Calculated properties

Calculations on O atoms randomly occupying interstitial sites in Co2Si (#62) (3.1 per 100 lattice sites, begun with parallel moments) with LDA on PBEsol geometries (remark: any ferromagnetism of this host is weak, and may not be real) yield a density of states at the Fermi level of 0.88 states/(eV atom). Calculations on an unsupported Ø 1 nm nanowire with [0001] axial orientation, made of TaSi2 (#180) (36 atoms per repeat, as Ta12Si24) with r2SCAN (remark: partly reconstructed from the ideal cut) yield a density of states at the Fermi level of 0.229 states/(eV atom). With LDA on PBEsol geometries, we obtain for randomly distributed substitutional S on Si sites in TiSi2 (#70) (2.9 per 100 lattice sites, or 4% of the Si sites) a density of states at the Fermi level of 0.32 states/(eV atom). Calculations on Ir50Ta50 (amorphous) (melt-quenched) with LDA on PBEsol geometries (remark: a learned potential made the glass) yield a density of states at the Fermi level of 0.71 states/(eV atom). Calculations on a freestanding 0.64 nm thick membrane with (110) surface orientation, made of AlOs (#221) (3 atomic layers) with PBEsol on rescaled r2SCAN geometries yield a density of states at the Fermi level of 1.10 states/(eV atom). Calculations on a freestanding 3.03 nm thick membrane with (0001) surface orientation, made of TaN (#187) (21 atomic layers, both faces Ta-terminated) with PBEsol + non-self-consistent spin-orbit coupling on rescaled r2SCAN geometries (remark: functionals differ widely on its moments) yield a density of states at the Fermi level of 0.151 states/(eV atom). Calculations on an unsupported Ø 0.79 nm nanowire with [010] axial orientation, made of Ru2Si (#62) (15 atoms per repeat, as Ru10Si5) with RPBE on rescaled r2SCAN geometries (remark: functionals differ widely on its moments) yield a density of states at the Fermi level of 0.735 states/(eV atom). With RPBE on rescaled r2SCAN geometries, we obtain for a free-standing 1.49 nm thick (110) film of AuAl2 (Fm-3m) (7 atomic layers) a density of states at the Fermi level of 0.367 states/(eV atom). With RPBE on rescaled r2SCAN geometries, we obtain for a free-standing 1.05 nm thick (001) film of Ni2Si (Pnma) (18 atomic layers, both faces Ni-terminated and cut 0.64 Å above the next Si layer) a density of states at the Fermi level of 0.494 states/(eV atom). Calculations on a freestanding 1.09 nm thick membrane with (112) surface orientation, made of NbP (#109) (10 atomic layers, unlike faces with the top one Nb-terminated, with 3.4 O atoms/nm² adsorbed in an ordered layer on the top face) with PBEsol on rescaled r2SCAN geometries yield a density of states at the Fermi level (per atom of the conductor) of 0.414 states/(eV atom). With PBEsol on rescaled r2SCAN geometries, we obtain for a free-standing 0.74 nm diameter [10-10] nanowire of Pd2Al3 (P-3m1) (20 atoms per repeat, as Al12Pd8) (remark: partly reconstructed from the ideal cut; a lower structure may have been missed) a density of states at the Fermi level of 0.518 states/(eV atom). With PBEsol on rescaled r2SCAN geometries, we obtain for an unsupported Ø 0.58 nm nanowire with [111] axial orientation, made of AlSc (#221) (8 atoms per repeat, as Al4Sc4) (remark: partly reconstructed from the ideal cut) a density of states at the Fermi level of 1.09 states/(eV atom). With PBEsol, we obtain for randomly distributed substitutional Br on W sites in W (#229) (3.0 per 100 lattice sites) a density of states at the Fermi level of 0.43 states/(eV atom). Calculations on a freestanding 0.65 nm thick membrane with (11-20) surface orientation, made of MoP (#187) (4 atomic layers, with 5.6 N atoms/nm² adsorbed in an ordered layer on the top face) with RPBE on rescaled r2SCAN geometries (remark: functionals differ widely on its moments) yield a density of states at the Fermi level (per atom of the conductor) of 1.01 states/(eV atom). Calculations on an unsupported Ø 0.82 nm nanowire with [100] axial orientation, made of Al2Pt (#225) (18 atoms per repeat, as Al12Pt6) with PBEsol + non-self-consistent spin-orbit coupling on rescaled r2SCAN geometries yield a density of states at the Fermi level of 0.299 states/(eV atom). With r2SCAN on PBEsol geometries, we obtain for antisite mixing between the sublattices of AlNb3 (#223) (long-range order parameter 0.00, where 1 is ordered and 0 random) a density of states at the Fermi level of 0.81 states/(eV atom) and an energy above the perfect crystal of 0.143 eV/atom. With PBEsol on rescaled r2SCAN geometries, we obtain for a freestanding 0.43 nm thick membrane with (10-10) surface orientation, made of Al3Cu2 (#164) (4 atomic layers, both faces Al-terminated) a density of states at the Fermi level of 0.390 states/(eV atom). With RPBE on rescaled PBEsol geometries, we obtain for a freestanding 0.79 nm thick membrane with (0001) surface orientation, made of Co (#194) (4 atomic layers, with 9.6 H atoms/nm² adsorbed in an ordered layer on the top face) a density of states at the Fermi level (per atom of the conductor) of 1.11 states/(eV atom). Calculations on randomly placed Si vacancies in TiSi (Pnma) (6.2 per 100 lattice sites, or 12% of the Si sites, begun with parallel moments) with r2SCAN on PBEsol geometries (remark: this functional tends to overestimate metals' moments; relaxed without spin) yield a density of states at the Fermi level of 0.58 states/(eV atom). With PBEsol on rescaled r2SCAN geometries, we obtain for a freestanding 1.45 nm thick membrane with (010) surface orientation, made of PtSi (#62) (8 atomic layers) a density of states at the Fermi level of 0.327 states/(eV atom). Calculations on Ir36Ta54N10 (amorphous) (melt-quenched) with LDA on PBEsol geometries (remark: not fully relaxed; a learned potential made the glass) yield a density of states at the Fermi level of 0.63 states/(eV atom). Calculations on randomly distributed substitutional Ta on W sites in WC (#187) (2.9 per 100 lattice sites, or 6% of the W sites) with r2SCAN on PBEsol geometries yield a density of states at the Fermi level of 0.18 states/(eV atom). Calculations on a freestanding 1.12 nm thick membrane with (101) surface orientation, made of Al2Cu (#140) (18 atomic layers, both faces Al-terminated and cut 0.34 Å above the next Cu layer, with 4.3 Cl atoms/nm² adsorbed in an ordered layer on the top face) with r2SCAN yield a density of states at the Fermi level (per atom of the conductor) of 0.278 states/(eV atom). Calculations on a freestanding 0.43 nm thick membrane with (111) surface orientation, made of AlRh (#221) (5 atomic layers, both faces Al-terminated) with PBEsol + non-self-consistent spin-orbit coupling on rescaled r2SCAN geometries yield a density of states at the Fermi level of 0.477 states/(eV atom).